Simulation summary

| crystal | symmetry | case | method | remark | result | lab value |
|---|---|---|---|---|---|---|
| Bi2Mg2Ca | P-3m1 | - | PBEsol | - | shear modulus (Hill average) 23.97 GPa; Young's modulus (Hill average) 59.49 GPa; elastic constant C11 72.59 GPa; elastic constant C12 26.38 GPa; elastic constant C13 21.42 GPa | - |
| Zn3Mn | Pm-3m | - | SevenNet-0 (machine-learned potential) | not the ground state | shear modulus (Hill average) 18.82 GPa; Young's modulus (Hill average) 51.94 GPa; elastic constant C11 89.81 GPa; elastic constant C12 63.54 GPa; elastic constant C44 23.94 GPa; Poisson's ratio (Hill average) 0.380 | - |
| ZnLiN | F-43m | - | MACE-MPA-0 (machine-learned potential) | - | shear modulus (Hill average) 80.70 GPa; Young's modulus (Hill average) 198.0 GPa; elastic constant C11 256.6 GPa; elastic constant C12 52.86 GPa; elastic constant C44 69.02 GPa; Poisson's ratio (Hill average) 0.227 | - |
| PtAl2 | Fm-3m | lattice fixed to that of Al2Cu | PET-OMat-S (machine-learned potential) | - | shear modulus (Hill average) 19.49 GPa; Young's modulus (Hill average) 56.43 GPa; elastic constant C11 201.1 GPa; elastic constant C12 170.6 GPa; elastic constant C44 22.96 GPa; Poisson's ratio (Hill average) 0.448 | - |
| Sn2CGe | P3m1 | - | PET-MAD-S 1.6 (machine-learned potential) | - | shear modulus (Hill average) 37.30 GPa; Young's modulus (Hill average) 95.27 GPa; elastic constant C11 116.2 GPa; elastic constant C12 43.68 GPa; elastic constant C13 40.94 GPa; elastic constant C33 163.3 GPa | - |
| Fe2LaCeGe2 | P4mm | - | PET-OMat-S (machine-learned potential) | - | shear modulus (Hill average) 23.94 GPa; Young's modulus (Hill average) 63.68 GPa; elastic constant C11 139.6 GPa; elastic constant C12 45.64 GPa; elastic constant C13 39.51 GPa; elastic constant C33 68.57 GPa | - |
| GaSc3C | Pm-3m | - | PBE | - | shear modulus (Hill average) 86.52 GPa; Young's modulus (Hill average) 202.3 GPa; elastic constant C11 233.0 GPa; elastic constant C12 36.43 GPa; elastic constant C44 79.45 GPa; Poisson's ratio (Hill average) 0.169 | - |
| Al3RhRu5Ti3 | P4mm | - | PET-OMat-S (machine-learned potential) | - | shear modulus (Hill average) 100.6 GPa; Young's modulus (Hill average) 257.9 GPa; elastic constant C11 343.2 GPa; elastic constant C12 127.0 GPa; elastic constant C13 119.8 GPa; elastic constant C33 353.5 GPa | - |
| MgH2TeO5 | C2/c | - | SevenNet-l3i5 (machine-learned potential) | - | shear modulus (Hill average) 21.76 GPa; Young's modulus (Hill average) 54.94 GPa; Poisson's ratio (Hill average) 0.262; longitudinal speed of sound in a polycrystal 4.406 km/s; transverse speed of sound in a polycrystal 2.502 km/s; elastic Debye temperature 357.6 K | - |
| Nb6GaPb | Pm-3 | - | MACE-MPA-0 (machine-learned potential) | - | shear modulus (Hill average) 62.18 GPa; Young's modulus (Hill average) 160.7 GPa; elastic constant C11 220.6 GPa; elastic constant C12 83.38 GPa; elastic constant C44 58.23 GPa; Poisson's ratio (Hill average) 0.292 | - |
| Hf2PbBaO6 | Pmm2 | - | MACE-MPA-0 (machine-learned potential) | - | shear modulus (Hill average) 79.13 GPa; Young's modulus (Hill average) 202.4 GPa; Poisson's ratio (Hill average) 0.279; longitudinal speed of sound in a polycrystal 5.366 km/s; transverse speed of sound in a polycrystal 2.970 km/s; elastic Debye temperature 401.6 K | - |
| SiGe | P3m1 | - | GFN1-xTB (tight binding) | - | shear modulus (Hill average) 39.98 GPa; Young's modulus (Hill average) 102.5 GPa; elastic constant C11 137.5 GPa; elastic constant C12 52.60 GPa; elastic constant C13 45.39 GPa; elastic constant C33 144.1 GPa | - |
| ZrNb2CN2 | P3m1 | - | PET-OMAD-S (machine-learned potential) | - | shear modulus (Hill average) 130.8 GPa; Young's modulus (Hill average) 337.2 GPa; elastic constant C11 433.1 GPa; elastic constant C12 152.3 GPa; elastic constant C13 209.9 GPa; elastic constant C33 381.1 GPa | - |
| Ru4AsP | P4mm | - | PET-OMat-S (machine-learned potential) | - | shear modulus (Hill average) 79.57 GPa; Young's modulus (Hill average) 213.7 GPa; elastic constant C11 311.2 GPa; elastic constant C12 155.3 GPa; elastic constant C13 164.6 GPa; elastic constant C33 493.3 GPa | - |
| NiRuSi4 | R-3m | - | PET-OMat-S (machine-learned potential) | - | shear modulus (Hill average) 31.95 GPa; Young's modulus (Hill average) 89.50 GPa; elastic constant C11 185.2 GPa; elastic constant C12 132.1 GPa; elastic constant C13 124.0 GPa; elastic constant C33 226.4 GPa | - |
| 2H-SiC | - | wurtzite-type initial configuration | PBE | - | shear modulus (Hill average) 183.0 GPa; Young's modulus (Hill average) 427.5 GPa; elastic constant C11 491.7 GPa; elastic constant C12 103.3 GPa; elastic constant C13 52.31 GPa | SiC (phase not stated): shear modulus = 179 GPa (ceramic, 293 K, sintered), Young's modulus = 450 GPa (bulk form) |
| Ru4NbWTi2 | Pmmm | - | PET-MAD-S 1.6 (machine-learned potential) | - | shear modulus (Hill average) 71.68 GPa; Young's modulus (Hill average) 191.5 GPa | - |
| HfTi2C3 | I4/mmm | - | MACE-MPA-0 (machine-learned potential) | - | shear modulus (Hill average) 192.1 GPa; Young's modulus (Hill average) 456.7 GPa; elastic constant C11 491.7 GPa; elastic constant C12 139.5 GPa; elastic constant C13 94.03 GPa; elastic constant C33 561.3 GPa | - |
| TiZnCu2S4 | I-42m | - | vdW-DF-cx | - | shear modulus (Hill average) 17.02 GPa; Young's modulus (Hill average) 47.94 GPa; elastic constant C11 106.2 GPa; elastic constant C12 85.48 GPa; elastic constant C13 76.68 GPa | - |
| Mg2SiGeO6 | R3 | - | PET-OMat-S (machine-learned potential) | - | shear modulus (Hill average) 103.5 GPa; Young's modulus (Hill average) 259.4 GPa; elastic constant C11 371.8 GPa; elastic constant C12 131.6 GPa; elastic constant C13 72.41 GPa; elastic constant C33 299.4 GPa | - |
| ZnO | F-43m | - | LDA | - | shear modulus (Hill average) 42.36 GPa; Young's modulus (Hill average) 116.9 GPa; energy relative to the wurtzite structure 6.36 meV/atom | ZnO (P63mc): shear modulus = 44.2 GPa; ZnO (wurtzite, P63mc): Young's modulus = 124 GPa (Voigt average from measured single-crystal stiffnesses) |
| CdPbSiTe4 | R3m | - | SevenNet-l3i5 (machine-learned potential) | - | shear modulus (Hill average) 10.26 GPa; Young's modulus (Hill average) 28.09 GPa; elastic constant C11 53.62 GPa; elastic constant C12 25.40 GPa; elastic constant C13 28.07 GPa; elastic constant C33 52.50 GPa | - |
| LaIn3 | P4/mmm | lattice fixed to that of Li3La | r2SCAN | - | shear modulus (Hill average) 22.72 GPa; Young's modulus (Hill average) 58.72 GPa; elastic constant C11 96.08 GPa; elastic constant C12 62.09 GPa; elastic constant C13 25.00 GPa; elastic constant C33 50.50 GPa | - |
| FeSc2LaO6 | R3 | - | PET-OMat-S (machine-learned potential) | - | shear modulus (Hill average) 59.68 GPa; Young's modulus (Hill average) 157.4 GPa; elastic constant C11 256.3 GPa; elastic constant C12 129.2 GPa; elastic constant C13 92.63 GPa; elastic constant C33 190.3 GPa | - |
| half-Heusler HfNiSn | F-43m | - | PBEsol | - | shear modulus (Hill average) 84.96 GPa; Young's modulus (Hill average) 212.3 GPa; elastic constant C11 266.0 GPa; elastic constant C12 78.88 GPa; elastic constant C44 79.67 GPa | shear modulus = 65.9 GPa (half-Heusler, isotropic polycrystal, printed as c44, RUS), Young's modulus = 161.1 GPa (half-Heusler, polycrystal, RUS) |
| LiAgSb2O6 | R32 | - | MACE-MPA-0 (machine-learned potential) | - | shear modulus (Hill average) 42.78 GPa; Young's modulus (Hill average) 116.8 GPa; elastic constant C11 251.5 GPa; elastic constant C12 92.28 GPa; elastic constant C13 97.66 GPa; elastic constant C33 224.8 GPa | - |
| Ga4BAs2Sb3 | R3m | - | PET-MAD-S 1.6 (machine-learned potential) | - | shear modulus (Hill average) 39.68 GPa; Young's modulus (Hill average) 98.03 GPa; elastic constant C11 117.0 GPa; elastic constant C12 33.56 GPa; elastic constant C13 29.14 GPa; elastic constant C33 138.6 GPa | - |
| La2GeSiO7 | Cm | - | MACE-MPA-0 (machine-learned potential) | - | shear modulus (Hill average) 31.19 GPa; Young's modulus (Hill average) 85.05 GPa; Poisson's ratio (Hill average) 0.364; longitudinal speed of sound in a polycrystal 5.530 km/s; transverse speed of sound in a polycrystal 2.560 km/s; elastic Debye temperature 343.9 K | - |
| Ca2TeO5 | C2/c | - | SevenNet-0 (machine-learned potential) | - | shear modulus (Hill average) 48.97 GPa; Young's modulus (Hill average) 124.2 GPa; Poisson's ratio (Hill average) 0.268; longitudinal speed of sound in a polycrystal 5.856 km/s; transverse speed of sound in a polycrystal 3.298 km/s; elastic Debye temperature 461.4 K | - |
| AlLu2ScO6 | R3 | - | SevenNet-l3i5 (machine-learned potential) | - | shear modulus (Hill average) 75.67 GPa; Young's modulus (Hill average) 197.7 GPa; elastic constant C11 299.1 GPa; elastic constant C12 147.1 GPa; elastic constant C13 105.6 GPa; elastic constant C33 236.3 GPa | - |
| GeSi7 | P-4m2 | - | PBEsol | - | shear modulus (Hill average) 60.02 GPa; Young's modulus (Hill average) 146.8 GPa; elastic constant C11 176.9 GPa; elastic constant C12 31.15 GPa; elastic constant C13 57.95 GPa | - |
| Ge-I | - | - | r2SCAN | - | shear modulus (Hill average) 54.98 GPa; Young's modulus (Hill average) 132.0 GPa; elastic constant C11 127.6 GPa; elastic constant C12 46.20 GPa; elastic constant C44 67.23 GPa | shear modulus = 52 GPa (300 K), Young's modulus = 131.9 GPa (298 K), C11 = 129 GPa (diamond), C12 = 48.23 GPa (single crystal, 298 K), C44 = 66.66 GPa (single crystal, 298 K) |